Computed values

bare (100) face of TiN, tricarbonyl(trimethylenemethane)ruthenium adsorbed on a full inhibitor layer of dichlorodimethylsilane (bound by SiMe2Cl2 → SiC2H6Cl* + Cl*; 1.7 per nm²), lateral cell area 1.78 nm², under 10 Pa of gas / transition-state theory on r2SCAN+rVV10 (remark: not checked against measurements; its electronic state is in doubt; with estimated vibrations) / common logarithm of the fraction of sites occupied by the intact molecule at equilibrium at 250 °C, disregarding reactions -3.2
clean W(110) surface, (cyclopentadienyl)trimethoxohafnium adsorbed on a full inhibitor layer of butanethiol (bound by BuSH → C4H9S* + ½ H2; 6.1 per nm²), less one molecule per cell,, lateral cell area 1.48 nm², under 10 Pa of gas / transition-state theory on rev-vdW-DF2//r2SCAN+rVV10 (remark: not checked against measurements; the reference layer relaxed to a lower form; with estimated vibrations) / common logarithm of the fraction of sites occupied by the intact molecule at equilibrium at 250 °C, disregarding reactions -9.2